Within HSE06, NiTi3Sn2(PO4)6 (R3, no. 146) is found to have a calculated band gap of 3.93 eV.
Fe3Pt (R-3m, no. 166) was studied in r²SCAN, where its mean Bader basin volume (Fe) equals 11.4 Å³ and its mean Bader basin volume (Pt) equals 18.0 Å³.
Within r²SCAN, CrGa2Sb2 (Ibam, no. 72) is found to have a calculated band gap with spin-orbit coupling of 0.00 eV.
Within r²SCAN, CoPtGe (P2_1/m, no. 11) is found to have a magnetisation of 0.40 T and a spin polarisation at Fermi level of -46 %.